DFT results

[ωB97M-V without VV10//ωB97X-D3(BJ)] gaseous MoCl5(SMe2), name: pentachloro(dimethyl sulfide)molybdenum: dipole moment = 5.33 D
[r²SCAN+rVV10] amorphous MoO3 with 4.1 OH per nm² (a model of molybdenum's native oxide), tetrakis(dimethylamido)hafnium adsorbed on a full inhibitor layer of aniline (bound by aniline + OH* → C6H6N* + H2O; 2.7 per nm²), less one molecule per cell,, 1.46 nm² cell (remark: not checked against measurements; one patch of a glass that a learned potential made): molecular adsorption energy (negative if bound) = -1.86 eV
[PBEsol ΔSCF on r²SCAN geometries] amorphous SiO2 between Mo(110) electrodes with 1.8 more O per nm², O atom (bonded to 2 Si at 1.64 to 1.70 Å with an angle of 102°; 3.6 Å from the defect's centre; 3.2 Å into the amorphous SiO2 from the electrode's outer plane) at Cl on O's site (2.0 Å into the amorphous SiO2 from the electrode's outer plane) in a stack (remark: atoms' shifts narrowly missed their lab check; one small model of the interface; the stack has a lower, rebuilt form; includes a wider rearrangement of the stack; atoms move off their sites; a final state screened by an electron from the metal, up to 1 eV under the poorly screened one): core-level O 1s binding-energy shift (relative to the same atom without the defect) = -1.12 eV, initial-state part of the O 1s shift (relative to the same atom without the defect) = -0.49 eV, final-state (screening) part of the O 1s shift (relative to the same atom without the defect) = -0.63 eV
[r²SCAN] amorphous phase of In-Ga-Zn-O with 3:1:2 cation stoichiometry, O atom (neighbours Ga at 1.87 Å (which has 5 O), Zn at 1.97 Å (4 O), In at 2.07 Å (6 O), Zn at 2.32 Å (4 O); 3.83 Å from the defect) at interstitial H (charge -1; as H on metal; nearest metals Zn at 1.7 Å, Zn at 1.7 Å, In at 3.0 Å, In at 3.2 Å and Ga at 3.3 Å) (remark: not checked against measurements; a learned potential made the glass; the structure isn't a minimum in HSE06; usually not the lowest form at this charge; includes a lasting rearrangement of the glass; without the cell's charged background, about 0.2 eV higher per unit of positive charge; with the core hole its sign may differ): initial-state O 1s binding-energy shift (relative to its element's mean in the defect-free film) = 0.02 eV, initial-state O 1s binding-energy shift (relative to the same atom without the defect) = -0.55 eV
[HISS] nitrogen-on-oxygen substitutional defect in amorphous indium-gallium-zinc oxide (In:Ga:Zn molar ratio of 10:1:1), at an O site originally bonded to In at 2.01 Å, In at 2.12 Å, In at 2.14 Å (remark: a learned potential made the glass; not checked against measurements, and a related check on crystals missed; a single hole may be bound too weakly; one site in one model): effective correlation energy U = 0.57 eV
[rev-vdW-DF2//r²SCAN+rVV10] hydroxylated α-quartz SiO2(0001) with 9.7 geminal silanols per nm², after adsorption of 2.8 HCl per nm², removal of one surface atom as H2O(g), 1.44 nm² cell (remark: not checked against measurements; an upper bound): removal energy (at the easiest site found, with any ligands taken from the surface) = 0.87 eV
[rev-vdW-DF2] surface decomposition of AlH2I* to AlH2* + I* on the Al termination of θ-CuAl2(001): Al-I distance in the transition state (breaking bond) = 3.98 Å, magnitude of the transition state's imaginary frequency (rigid slab) = 19 cm-1, net Bader charge on the adsorbate in the transition state = -0.59 e, zero-point correction to the forward barrier = -0.02 eV
[transition-state theory on r²SCAN on r²SCAN+rVV10 geometries] BPSG with an atomic ratio B:P:Si = 3:2:14 (modeled as Si28B6P4O75), one Cl2 molecule (remark: not checked against measurements; the glass is a bond-switching model; uncertain by an order of magnitude or more; a real film may be far more permeable; in some cells a lower path may be missing): log10 of the permeability in mol/(m s Pa) (dilute gas, 200 °C, median over 5 cells) = -36.9, log10 of the permeability in mol/(m s Pa) (dilute gas, 400 °C, median over 5 cells) = -30.7, log10 of the permeability in mol/(m s Pa) (dilute gas, 900 °C, median over 5 cells) = -24.3
[r²SCAN+rVV10] cubic rocksalt (B1) AlN doped with zirconium on 6.25% of the cation sites, charge-balanced by vacancies on 2.08% of the cation sites, stress-free, one quasi-random Al44Zr3N48 cell: effective coordination number of Zr = 5.8, mean bond length of Zr = 2.130 Å, effective coordination number of Al = 5.9, mean bond length of Al = 2.028 Å, effective coordination number of N = 5.8, mean bond length of N = 2.034 Å
[LAK ΔSCF on r²SCAN geometries] amorphous In-Ga-Zn oxide (In:Ga:Zn = 4:2:3), In atom (neighbours O at 2.11, 2.11, 2.20, 2.21 and 2.53 Å; H at 1.79 Å; nearest metal Ga at 3.32 Å; 1.79 Å from the defect) at an O vacancy holding one H (charge -1; as H on metal; the missing O was bonded to 3 In; nearest metals In at 1.7 Å, In at 2.1 Å, In at 2.3 Å, Ga at 3.0 Å and Zn at 3.1 Å) (remark: not checked against measurements; a learned potential made the glass; it may ionize in a larger cell; metals trap two of the electrons, and in HSE06 such forms are almost never as stable as charge +1; without the cell's charged background, about 0.2 eV higher per unit of positive charge): core-level In 3d binding-energy shift (relative to its element's mean in the defect-free film) = -0.04 eV
[LAK on r²SCAN geometries] amorphous phase of In-Ga-Zn-O with 1:3:2 cation stoichiometry, Ga atom (bonded to 4 O; 3.32 Å from the defect) at an O vacancy holding two H (charge +2; as one H on metal and a hydroxyl; the missing O was bonded to 2 Ga and 1 Zn; nearest metals Ga at 1.9 Å, Ga at 2.0 Å, Zn at 2.9 Å, Ga at 3.3 Å and Ga at 3.3 Å) (remark: such values missed their lab check; a learned potential made the glass): quadrupole coupling C_Q of ⁷¹Ga = 21.8 MHz
[r²SCAN] amorphous phase of In-Ga-Zn-O with 1:2:1 cation stoichiometry, O atom (bonded to 1 Ga and 2 Zn; to 1 Ga and 3 Zn without the defect; 2.41 Å from the defect) at interstitial H (charge +1; as a hydroxyl; nearest metals Zn at 2.3 Å, Ga at 2.5 Å, In at 2.7 Å, Zn at 2.8 Å and Ga at 3.0 Å) (remark: such values missed their lab check; a learned potential made the glass; includes a lasting rearrangement of the glass): quadrupole coupling C_Q of ¹⁷O = 4.59 MHz, field-gradient asymmetry η = 0.58
[r²SCAN + SOC] tetragonal Pt2LaGe2, r2SCAN structure: product ρλ of resistivity and mean free path (constant mean free path, along a) = 10.8 ×10⁻¹⁶ Ω m², product ρλ of resistivity and mean free path (constant mean free path, along c) = 63.9 ×10⁻¹⁶ Ω m², product ρλ of resistivity and mean free path (constant mean free path, from the conductivity's mean over directions) = 14.9 ×10⁻¹⁶ Ω m²
[LAK] hexagonal AlPtZr [P-62c], r2SCAN structure: mean Fermi velocity = 2.28 ×10⁵ m/s
[PBEsol on HSE06 geometries] diamond cubic elemental silicon [Fd-3m], complex formed by the manganese interstitial and a substitutional boron atom, charge +1, spin 5/2, about C3v symmetry, nucleus: Si with 1 B at 2.09 Å and 3 Si at 2.39 Å, 4.3 Å from the atom with the most spin: net spin on the atom (in its Voronoi cell) = 0.023 electrons
[DD-RSH-CAM] ferroelectric LiTaO3 [R3c], interstitial B (remark: a lower state may be missing; a further charge may be stable; this method missed its lab check): highest stable charge = 3 e, lowest stable charge = -1 e